Formula; Space group; Case; Theory; Remark; Result
α-cristobalite SiO2(101) surface with 4.9 single silanols/nm²; -; etch step (*O)3Si(CH3) + HCl(g) → (*O)2SiCl(CH3) + *OH (HCl breaking the Si-O back bond), 1.63 nm² cell; r2SCAN+rVV10; this method missed its lab check on barriers; "energy barrier from the adsorbed reactants to the transition state 1.77 eV; TS energy relative to isolated reactants 1.30 eV; reverse activation energy 1.18 eV"
OH-covered 4H-SiC(0001) (one OH on each outermost Si); -; etch step (*C)3Si(OH) + H2O(g) + H2O(g) → (*C)2Si(OH)2 + *CH + H2O(g) (H2O breaking the Si-C back bond, with a second H2O as the proton's relay), 0.98 nm² cell; RPBE//r2SCAN+rVV10; "r2SCAN+rVV10 missed its lab check on barriers; a higher saddle may lie on the way; on the hexagonally stacked one of this polytype's two terraces; the saddle covers only a later part of the step"; "energy barrier from the adsorbed reactants to the transition state 5.55 eV; TS energy relative to isolated reactants 5.33 eV"
isolated system of one neutral gallium atom and one neutral iodine atom; -; lowest electronic state found, head-on collision, by centre-of-mass energy; scalar-relativistic ωB97M-V; not checked against measurements; "classical turning point at 1000 eV 0.653 Å; classical turning point at 3000 eV 0.4641 Å"
Y-doped antipolar orthorhombic Pbca ZrO2 with 12.5% Y on the cation sites and 3.12% charge-compensating O vacancies on the O sites; -; stress-free, one quasi-random Zr28Y4O62 cell; r2SCAN+rVV10; -; "mean Y charge state from Bader partitioning, positive for electron loss 2.25 e; mean Zr charge state from Bader partitioning, positive for electron loss 2.68 e; mean O charge state from Bader partitioning, positive for electron loss -1.36 e"
amorphous HfO2 with 6.7 OH/nm²; -; full inhibitor layer of (dimethylamino)trimethylsilane (bound by SiMe3(NMe2) + H* → SiC3H9* + C2H7N), 1.19 nm² cell, 2.5 molecules per nm²; rev-vdW-DF2//r2SCAN+rVV10; "r2SCAN+rVV10 missed its lab check on layers' densities and losses; one patch of a glass that a learned potential made; sensitive to the site"; "reaction energy per molecule, averaged over the layer -0.82 eV; reaction energy of re-inserting the least stable molecule into the layer -0.66 eV"
Mo at the coincidence boundary between Ru (0001) and WC-prototype TaN (0001) terminated by Ta; -; one solute atom per 1.01 nm², matched at 16:13 surface cells, rotated by 13.9°, TaN strained by 2.2% and 2.2%; DFT-r2SCAN; "not checked against measurements; an idealized interface, with no sites tried inside the TaN; the host has moments that may be an artifact; the conductor would break within itself first"; solute segregation energy to the free Ru fracture surface relative to a substitutional site in bulk Ru (negative if bound) -0.44 eV
dissociation of GeFBr3 into GeBr3 and F in the gas phase; -; -; CCSD(T)//ωB97X-D3(BJ); not checked against measurements; ΔE_diss(0 K) 5.05 eV
ZrO2; P42/nmc; interstitial C; DFT-HSE06; -; "C–O nearest-neighbour bond length for charge +4 1.37 Å; C–O nearest-neighbour bond length for charge +2 1.28 Å; C–O nearest-neighbour bond length for charge 0 1.43 Å"